Computed values

r²SCAN gives the 119Sn Mössbauer spectrum of monoclinic Sn₂AlCa₂ in C2/m, No. 12 a site-averaged isomer shift δ_IS (CaSnO₃ or SnO₂ reference) of 1.98 mm/s. r²SCAN gives the 119Sn Mössbauer spectrum of rhombohedral Sn₄Ti₆Y in R3̄m, No. 166 a site-averaged isomer shift δ_IS (CaSnO₃ or SnO₂ reference) of 1.70 mm/s. r²SCAN predicts that the 119Sn Mössbauer spectrum of TaSn2 in Fddd has a site-averaged isomer shift δ_IS (CaSnO₃ or SnO₂ reference) of 2.05 mm/s. r²SCAN predicts that the 119Sn Mössbauer spectrum of orthorhombic Sn₅Y₆ in Ibam, No. 72 has a site-averaged isomer shift δ_IS (CaSnO₃ or SnO₂ reference) of 1.91 mm/s. r²SCAN gives the 119Sn Mössbauer spectrum of NiPd2Sn4 in R-3m a site-averaged isomer shift δ_IS (CaSnO₃ or SnO₂ reference) of 2.03 mm/s. r²SCAN predicts that the 119Sn Mössbauer spectrum of trigonal Sn₃TiBa₄Si₁₂O₃₆ in P312, No. 149 has a site-averaged isomer shift δ_IS (CaSnO₃ or SnO₂ reference) of -0.19 mm/s. r²SCAN predicts that the 119Sn Mössbauer spectrum of BaSrCu2Sn4 in Amm2 has a site-averaged isomer shift δ_IS (CaSnO₃ or SnO₂ reference) of 2.03 mm/s. r²SCAN gives the 119Sn Mössbauer spectrum of orthorhombic Sn₄Ni₄Sc₃ in Immm, No. 71 a site-averaged isomer shift δ_IS (CaSnO₃ or SnO₂ reference) of 1.72 mm/s.